Computed values

| Crystal | Space group | System | Method | Remark | Spin density integrated over the atom's Voronoi cell [electrons] |
|---|---|---|---|---|---|
| monoclinic HfO2 | P21/c | F on O's site next to Zr on Hf's site, charge 0, spin 1/2, on the O site with 3 Hf at a mean 2.08 Å, about C1 symmetry, nucleus: Zr with 6 O at 2.13 to 2.27 Å and 1 F at 2.22 Å, part of the defect and with the most spin | r2SCAN on HSE06 geometries | - | 0.474 |
| β-carborundum | - | Mn_Si, 3C polytype, charge +1, spin 1, about Td symmetry, nucleus: C with 4 Si at 1.88 to 1.89 Å, 3.62 Å from the atom with the most spin, mean of 12 alike | r2SCAN on HSE06 geometries | may be spin-contaminated | 0.000 |